DFT results

Sc4LiCu in Cmmm / r2SCAN+SOC / mean density of states in a window of roughly ±0.2 eV centred on E_F 0.934 states/eV per atom / largest on-site spin moment 0.392 Bohr magnetons / maximum absolute local orbital moment 0.003 Bohr magnetons
orthorhombic CoGaAl2 in Cmcm, No. 63 / HISS / mean density of states in a window of roughly ±0.2 eV centred on E_F 0.198 states/eV per atom